{"compound": "otherwise H-saturated Si(110) surface", "system": "band of the bend of SiH bonded to three Si (4 modes per cell) at the reacting site after the step Cl* + H* → HCl(g) (at two bonded surface atoms (Si-Cl and Si-H)), 1.3 nm² cell", "method": "PBEsol", "remark": "not checked against measurements; the product may have lower forms; rough, from few k-points", "infrared intensity (per cell, summed over both in-plane directions) [km/mol]": 1100}
{"compound": "a-SiO₂ with 4.1 surface OH sites per nm²", "system": "band of the Si-H stretch of SiH3 bonded to O (the lower in wavenumber of 2 such; one mode per cell) at the reacting site after the step O-H* + SiH3(NiPr2) → O-SiH3* + HNiPr2, 1.5 nm² cell", "method": "PBEsol", "remark": "not checked against measurements; one small patch, and a learned potential made the glass; the product may have lower forms", "infrared intensity (per cell, field normal to the surface) [km/mol]": 6.9}